Simulation summary

We ran HSE06-D3(BJ)//r²SCAN+rVV10 with a CCSD(T) cluster correction on the etch step (*N)2(*NH)Si(CH3) + HF(g) + H2O(g) → (*N)2(*NH)SiF + CH4(g) + H2O(g) (HF replacing CH3, with H2O as the proton's relay) on β-Si3N4(0001) with 6.0 NH2 and 6.0 NH per nm² (1.50 nm² cell) (remark: r2SCAN+rVV10 missed its lab check on barriers; a proton is already shared or passed in the adsorbed state) and found that its activation barrier (from the adsorbed state) is 2.42 eV.
When the etch step *TaF + *F → TaF2(g) (the Ta is an adatom, and takes F from the terrace) on Ta(110) with 0.8 F per nm² on its terrace (1.23 nm² cell) is calculated with RPBE//r²SCAN+rVV10 (remark: not checked against measurements; a higher saddle may lie on the way; its electronic state is in doubt), the activation barrier is 0.63 eV.
We ran HSE06-D3(BJ)//r²SCAN+rVV10 with a CCSD(T) cluster correction on the reaction O-H* + BCl3 + MeNH2 → O-BCl2* + MeNH2·HCl (first ligand exchange) on OH-terminated α-cristobalite SiO2(101) with 4.9 OH nm⁻² as single silanols (computational cell spanning 1.63 nm^2) (remark: r2SCAN+rVV10 missed its lab check on barriers; a barrierless path may exist; a higher saddle may lie on the way; the saddle covers only a later part of the step) and found that its activation barrier (from the start of the path) is 0.24 eV, its transition-state energy (relative to the separated reactants) is -2.41 eV and its overall barrier (largest rise from any state to a later one, desorption included) is 1.55 eV.
When the reaction Si3H8(g) → Si3H7* + H* (dissociative adsorption) at neighbouring atoms of two dimers in one row (bare Si and bare Si) on otherwise H-saturated Si(001)(2×1) (2.36 nm² simulation cell) is calculated with rev-vdW-DF2//r²SCAN+rVV10 (remark: r2SCAN+rVV10 missed its lab check on barriers), the activation barrier (from the adsorbed state) is 0.11 eV, the transition-state energy (relative to the separated reactants) is -0.66 eV, the reverse barrier is 2.01 eV and the overall barrier (largest rise from any state to a later one) is 0.11 eV.
When the reaction H* + Cl* → HCl(g) (recombinative desorption) at neighbouring atoms of two dimers in one row (Ge-H and Sn-Cl) on otherwise H-saturated Ge(001)(2×1) (2.56 nm² simulation cell) is calculated with RPBE//r²SCAN+rVV10 (remark: r2SCAN+rVV10 missed its lab check on barriers; no saddle was found), the activation barrier is 1.45 eV.
We ran RPBE//r²SCAN+rVV10 on the reaction NH3(g) → NH2* + H* (dissociative adsorption; NH2 goes to the B atom and H to the N atom) at two bonded surface atoms (bare B and bare N) on unpassivated clean GaN(10-10) surface (1.32 nm² simulation cell) (remark: r2SCAN+rVV10 missed its lab check on barriers; a higher saddle may lie on the way; the adsorbed state is at another site) and found that its activation barrier (from the adsorbed state) is 1.76 eV.
When the reaction GaCl3(g) → GaCl2* + Cl* (dissociative adsorption; GaCl2 goes to the N atom and Cl to the Al atom) at two top atoms that face each other across a trough (bare Al and bare N) on unpassivated clean AlN(10-10) surface (1.23 nm² simulation cell) is calculated with rev-vdW-DF2//r²SCAN+rVV10 (remark: r2SCAN+rVV10 missed its lab check on barriers; other bonds change too), the activation barrier (from the adsorbed state) is 0.25 eV, the transition-state energy (relative to the separated reactants) is -3.39 eV and the reverse barrier is 0.07 eV.
We ran HSE06-D3(BJ)//r²SCAN+rVV10 with a ωB97M-V cluster correction on the etch step (*Ge)2(*GeH)GeBr + HBr(g) → (*Ge)2GeBr2 + *GeH2 (HBr breaking the Ge-Ge dimer bond) on Ge(100)-(2×1), with one H on each dimer atom (1.28 nm² cell) (remark: r2SCAN+rVV10 missed its lab check on barriers) and found that its activation barrier (from the adsorbed state) is 1.53 eV, its transition-state energy (relative to the separated reactants) is 1.30 eV, its reverse barrier is 1.40 eV and its overall barrier (largest rise from any state to a later one) is 1.53 eV.